With HISS, we obtain for a regular Si–Si bond with an extra F near the interface of SiO₂ on Si₀.₂₅Ge₀.₇₅(001) at its own relaxed lattice constant (Si₀.₂₅Ge₀.₇₅ side of interface 2, d = 0.7 Å) (remark: one site in one model; a metastable level in HSE06; the passivant doesn't stay bonded at the defect; the defect moves or rebonds away from this site; the same calculation in HSE06 missed its lab check) a (0/-1) charge transition level above the VBM of Si₀.₂₅Ge₀.₇₅ of 0.19 eV.